First-principles data

GaSb, Zn incorporated on the Ga sublattice (Zn(Ga)), charge -1, no free-carrier scattering by PBEsol (partly with r2SCAN force constants) + T-matrix and Boltzmann transport (remark: the same calculation in r2SCAN missed its lab check on dopants that give free carriers; the defect's scattering is probably a little low; the host's gap nearly or wholly closes in this functional) => lattice thermal conductivity at 300 K for a defect concentration of 1 × 10¹⁷ cm⁻³ 29.9 W/m-K, κL at 300 K with 1 × 10¹⁸ defects/cm³ 29.9 W/m-K, phonon contribution to the thermal conductivity at 300 K with 1 × 10¹⁹ defects per cm³ 29.6 W/m-K, phononic thermal conductivity at 300 K with 1 × 10²⁰ defects per cubic centimeter 27.3 W/m-K, phononic thermal conductivity at 300 K with 1 × 10²¹ defects per cubic centimetre 18.3 W/m-K
MgO, B incorporated on the Mg sublattice (B(Mg)), charge -1, B relaxed off the site, no free-carrier scattering by r2SCAN + T-matrix and Boltzmann transport (remark: this method missed its lab check on dopants that give free carriers; the defect's scattering is probably a little low) => lattice thermal conductivity at 300 K for a defect concentration of 1 × 10¹⁷ cm⁻³ 53.7 W/m-K, κL at 300 K with 1 × 10¹⁸ defects/cm³ 53.4 W/m-K, phonon contribution to the thermal conductivity at 300 K with 1 × 10¹⁹ defects per cm³ 50.4 W/m-K, phononic thermal conductivity at 300 K with 1 × 10²⁰ defects per cubic centimeter 36.2 W/m-K, phononic thermal conductivity at 300 K with 1 × 10²¹ defects per cubic centimetre 15.6 W/m-K
C (Fd-3m), H interstitial defect (H(i)), neutral, 1 unpaired electron, 1e20 defects/cm³ by r2SCAN + T-matrix and Boltzmann transport (remark: this method missed its lab check; leaves out scattering by the defect's spin or reorientation) => LTC at 300 K with a 20 nm boundary MFP 68.7 W/m-K, LTC at 300 K with a 100 nm boundary MFP 221 W/m-K, LTC at 300 K with a 1000 nm boundary MFP 607 W/m-K
wurtzite AlN (P63mc), B on Al's site, neutral, 1e20 defects/cm³, averaged over directions by HSE06 (partly with r2SCAN force constants) + T-matrix and Boltzmann transport (remark: the same calculation in r2SCAN missed its lab check) => lattice thermal conductivity at 300 K with defect scattering from the mass difference only 293 W/m-K, κL (300 K, defect IFC perturbation only) 266 W/m-K
cubic BN, P incorporated on the B sublattice (P(B)), charge +1, 1 unpaired electron, no free-carrier scattering by PBEsol (partly with r2SCAN force constants) + T-matrix and Boltzmann transport (remark: the same calculation in r2SCAN missed its lab check on dopants that give free carriers; the defect's scattering is probably a little low; leaves out scattering by the defect's spin or reorientation) => lattice thermal conductivity at 300 K for a defect concentration of 1 × 10¹⁷ cm⁻³ 867 W/m-K, κL at 300 K with 1 × 10¹⁸ defects/cm³ 853 W/m-K, phonon contribution to the thermal conductivity at 300 K with 1 × 10¹⁹ defects per cm³ 754 W/m-K, phononic thermal conductivity at 300 K with 1 × 10²⁰ defects per cubic centimeter 465 W/m-K, phononic thermal conductivity at 300 K with 1 × 10²¹ defects per cubic centimetre 200 W/m-K
ZnInGaO4 (R3m), Ti incorporated on the In sublattice (Ti(In)), ordered model, charge +1, no free-carrier scattering, 1e20 defects/cm³, averaged over directions by PBEsol (partly with r2SCAN force constants) + T-matrix and Boltzmann transport (remark: the same calculation in r2SCAN missed its lab check on dopants that give free carriers; the defect's scattering is probably a little low; the change in the bonds probably reaches beyond the atoms calculated; the real, disordered material conducts heat much less well) => κL (300 K, defect IFC perturbation only) 20.9 W/m-K
GaAs, Be incorporated on the Ga sublattice (Be(Ga)), charge -1, no free-carrier scattering, 1e20 defects/cm³ by r2SCAN + T-matrix and Boltzmann transport (remark: this method missed its lab check on dopants that give free carriers; the defect's scattering is probably a little low) => LTC at 300 K with a 20 nm boundary MFP 6.07 W/m-K, LTC at 300 K with a 100 nm boundary MFP 12.7 W/m-K, LTC at 300 K with a 1000 nm boundary MFP 23.4 W/m-K
beta-Si3N4 (P63/m), Sn incorporated on the Si sublattice (Sn(Si)), neutral, averaged over directions by HSE06 (partly with r2SCAN force constants) + T-matrix and Boltzmann transport (remark: the same calculation in r2SCAN missed its lab check; may not be converged in the phonon mesh; rough, as it's largely extrapolated to long waves; this method makes the pure crystal's conductivity far too high) => phononic thermal conductivity at 300 K with 1 × 10²¹ defects per cubic centimetre 23.7 W/m-K
α-Al2O3 (R-3c), Ir incorporated on the Al sublattice (Ir(Al)), neutral, averaged over directions by HSE06 (partly with r2SCAN force constants) + T-matrix and Boltzmann transport (remark: the same calculation in r2SCAN missed its lab check) => lattice thermal conductivity at 300 K for a defect concentration of 1 × 10¹⁷ cm⁻³ 37.3 W/m-K, κL at 300 K with 1 × 10¹⁸ defects/cm³ 37.0 W/m-K, phonon contribution to the thermal conductivity at 300 K with 1 × 10¹⁹ defects per cm³ 34.6 W/m-K, phononic thermal conductivity at 300 K with 1 × 10²⁰ defects per cubic centimeter 24.7 W/m-K, phononic thermal conductivity at 300 K with 1 × 10²¹ defects per cubic centimetre 10.7 W/m-K
4H-SiC, La incorporated on the C sublattice (La(C)), 4H polytype, hexagonal (h) C site, charge -1, La relaxed off the site, no free-carrier scattering, averaged over directions by r2SCAN + T-matrix and Boltzmann transport (remark: this method missed its lab check on dopants that give free carriers; the defect's scattering is probably a little low) => lattice thermal conductivity at 300 K for a defect concentration of 1 × 10¹⁷ cm⁻³ 422 W/m-K, κL at 300 K with 1 × 10¹⁸ defects/cm³ 386 W/m-K, phonon contribution to the thermal conductivity at 300 K with 1 × 10¹⁹ defects per cm³ 274 W/m-K, phononic thermal conductivity at 300 K with 1 × 10²⁰ defects per cubic centimeter 113 W/m-K
beta-Ga2O3, Si incorporated on the Ga sublattice (Si(Ga)), tetrahedral Ga site, charge +1, no free-carrier scattering, 1e20 defects/cm³, axes b < c < a by PBEsol (partly with r2SCAN force constants) + T-matrix and Boltzmann transport (remark: the same calculation in r2SCAN missed its lab check on dopants that give free carriers; the defect's scattering is probably a little low) => a-axis phonon thermal conductivity at 300 K 11.7 W/m-K, phonon thermal conductivity in the b direction at 300 K 18.8 W/m-K, lattice thermal conductivity perpendicular to the ab plane at 300 K 15.3 W/m-K
GaP, C incorporated on the Ga sublattice (C(Ga)), charge -1, C relaxed off the site, no free-carrier scattering, 1e20 defects/cm³ by HSE06 (partly with r2SCAN force constants) + T-matrix and Boltzmann transport (remark: the same calculation in r2SCAN missed its lab check on dopants that give free carriers; from a small supercell, whose images affect the defect strongly) => lattice thermal conductivity at 300 K with defect scattering from the mass difference only 75.9 W/m-K